Computed values

## (110) tetragonal MoNiAu₂ surface (P4mm, no. 99), t_film = 3.9 Å
HSE12 results
DOS within ~0.2 eV of EF: 0.171 states/eV per atom

## (101) tetragonal VIr₂ surface (I4₁/amd, no. 141), t_film = 7.4 Å
DFT-PBEsol results
γ_surf: 3.5 J/m^2

## tetragonal YLu₅Al₂N₂ (I4/mmm, no. 139)
DFT-PBEsol results
589 nm reflectivity: 57.55 %
index of refraction n for 589 nm light: 4.368
absorption index k at 589 nm: 3.514
index of refraction n for 193 nm light: 1.320
absorption index k at 193 nm: 1.716

## Cu2O (Pn-3m), Be substituting for Cu, 3.12% Be
DFT-r2SCAN results
cell parameter a: 4.231 Å
average bond length at the dopant site (2 nearest neighbors): 1.520 Å
change in average atomic volume: -1.052 %

## monoclinic Zr₂NbVO₈F₂ (Cm, no. 8)
DFT-r2SCAN results
remark: doubtful: the cell and its end members may not have kept one structure
mixing enthalpy with respect to C2/m ZrVO₄F and C2/m ZrNbO₄F: 14.80 meV per atom

## monoclinic Zr₅GaSn₂ (C2/c, no. 15), neutral vacancy on the zirconium sublattice (VZr) (15-fold site), vs. pure elements, 32 atoms/cell
DFT-r2SCAN results
E_f: 2.8 eV

## Ba2CuO2F2 (I4/mmm), neutral Ba-on-Cu antisite, 35-atom cell, from the pure elements
r2SCAN+SOC results
remark: doubtful: it includes the strain energy of another functional's geometry
E_f: -0.1 eV

## tetragonal Mg₃Cd₃Zn₂S₈ (P4̄, no. 81), neutral vacancy on the zinc sublattice (VZn) (site 1 of 2), 32 atoms/cell
MS2 results
total magnetic moment per cell: 2 Bohr magnetons
largest atomic spin magnetic moment: 0.285 Bohr magnetons

## Fe3Al2Ge (P63/mmc)
DFT-PBEsol results
single-crystal elastic constant C13: 101.5 GPa
single-crystal elastic constant C33: 349.2 GPa
single-crystal elastic constant C44: 47.56 GPa
largest atomic spin magnetic moment: 1.519 Bohr magnetons
ν (Hill average): 0.316
polycrystalline longitudinal elastic wave velocity vl: 6.535 km s⁻¹

## Bi2In2Sb2Te9 (C2/m)
HSE06+D3(BJ) results
remark: doubtful: it includes the strain energy of another functional's geometry
E_f: -0.2 eV atom⁻¹

## Y3MoO6 (R-3)
DFT-HSE06 results
E_f: -3.2 eV atom⁻¹

## stannite Cu₂CdSnTe₄
r2SCAN+rVV10 results
calculated maximum bandgap in the neighbourhood of the Fermi energy: 0.450 eV
calculated HOMO-LUMO energy gap ΔEHL: 0.149 eV

## orthorhombic lanthanum tantalate, oxygen-site carbon (CO) (site 1 of 4), dopant: C, 12.5%
DFT-HSE06 results
remark: doubtful
largest atomic spin magnetic moment: 1.108 Bohr magnetons

## Mg4Pd3In (P4/mmm), Sn substituting for Mg, 1 in 16
DFT-r2SCAN results
cell parameter a: 4.443 Å
c: 7.006 Å
average bond length at the dopant site (13 nearest neighbors): 2.982 Å
change in average atomic volume: 0.851 %

## orthorhombic BaPbTiSnO₆ (Pmmm, no. 47)
DFT-r2SCAN results
volume: 13 Å³/atom

## RaRhF6 (R-3m), (11-20) surface, 3.8 Å film
DFT-HSE06 results
net magnetization: 0.1 μB per atom